Simulation summary

crystal, symmetry, system, method, result
La₃BiO₇, Cmcm, free holes, r2SCAN+SOC, highest power factor normalised by the relaxation time at room temperature 8.6 ×10¹⁰ W/(m K² s); highest power factor normalised by the relaxation time at 600 K 16 ×10¹⁰ W/(m K² s); highest power factor normalised by the relaxation time at 900 K 19 ×10¹⁰ W/(m K² s)
Sr8P5F, I-4, -, r2SCAN+rVV10, energy above the convex hull 49 meV atom⁻¹; cohesive energy (E_coh) 4.00 eV per atom; theoretical density 3.78 g/cc
tetragonal platinum(II) sulfide, -, -, r2SCAN meta-GGA, slope of the VB edge energy vs. temperature at room temperature in a fixed cell 0.03 meV/K; VBM ZPR (fixed lattice) 7 meV; VBM renormalization at room temperature without thermal expansion 14 meV
Sr₂ZnSnS₅, Cmc2₁, -, r2SCAN meta-GGA, maximum longitudinal piezoelectric coefficient e33* 0.72 C/m²; highest longitudinal piezoelectric charge constant d 18.8 pC/N; maximum shear piezoelectric coefficient d 18.6 pC/N; magnitude of the hydrostatic piezoelectric coefficient dh 12.7 pC/N; piezoelectric voltage constant g33 maximized over crystal orientation 100 mV m/N; square of the maximum thickness-mode electromechanical coupling factor 5.5 %